Calculated properties

At the r²SCAN+rVV10 level, the removal of one surface atom as SiF(g) on Si(100)-(2×1):Br (one Br on each dimer atom) with 3.4 Br per nm² replaced by F (1.18 nm² supercell) (remark: not checked against measurements; an upper bound) shows an energy required for removal at the least strongly held site found, any ligands being taken from the surface of 6.12 eV.
According to r²SCAN+rVV10, the removal of one surface atom as Ag(g) on initially bare Ag(111), after adsorbing 10.4 H per nm² (0.86 nm² cell) (remark: not checked against measurements; an upper bound) has an energy required for removal at the least strongly held site found, any ligands being taken from the surface of 3.81 eV.
According to HSE06//r²SCAN+rVV10, the removal of one surface atom as H2O(g) on initially bare α-Al2O3(0001), after adsorbing 7.3 HF per nm² (1.37 nm² cell) (remark: not checked against measurements; a rebuilt layer, which a real surface needn't reach; an upper bound) has an energy required for removal at the least strongly held site found, any ligands being taken from the surface of 1.77 eV.
According to RPBE//r²SCAN+rVV10, the removal of one surface atom as GeO(g) on dimerized Ge(100)-(2×1) surface with one Cl per dimer atom, after 1.6 O/nm² are adsorbed (1.28 nm² supercell) (remark: not checked against measurements; a rebuilt layer, which a real surface needn't reach; an upper bound) has an energy required for removal at the least strongly held site found, any ligands being taken from the surface of 2.26 eV.
According to RPBE//r²SCAN+rVV10, the removal of one surface atom as H2O(g) on restructured low-cristobalite SiO2(101) carrying NH2, after uptake of 0.6 HF nm⁻² (1.63 nm² supercell) (remark: not checked against measurements; an upper bound; the surface is metastable, as it has a lower form) has an energy required for removal at the least strongly held site found, any ligands being taken from the surface of 3.60 eV.
According to HSE06//r²SCAN+rVV10, the removal of one surface atom as GaF3(g) on GaN(0001), with three F for every four top Ga atoms, after replacing 1.0 N per nm² by 3 F each (1.05 nm² cell) (remark: not checked against measurements; a rebuilt layer, which a real surface needn't reach; an upper bound; the polar slab has an unscreened field) has an energy required for removal at the least strongly held site found, any ligands being taken from the surface of 4.03 eV.
At the rev-vdW-DF2//r²SCAN+rVV10 level, the removal of one surface atom as InI3(g) on initially bare InP(110), after adsorbing 4.1 I per nm² (1.47 nm² cell) (remark: not checked against measurements; a rebuilt layer, which a real surface needn't reach; an upper bound) shows an energy required for removal at the least strongly held site found, any ligands being taken from the surface of 3.29 eV.
According to rev-vdW-DF2//r²SCAN+rVV10, the removal of one surface atom as Si(g) on H-terminated 4H-SiC(000-1) (one H per top C atom) after adsorption of 2.0 O per nm² (0.98 nm² supercell) (remark: not checked against measurements; a rebuilt layer, which a real surface needn't reach; an upper bound; on the hexagonally stacked one of this polytype's two terraces) has an energy required for removal at the least strongly held site found, any ligands being taken from the surface of 8.93 eV.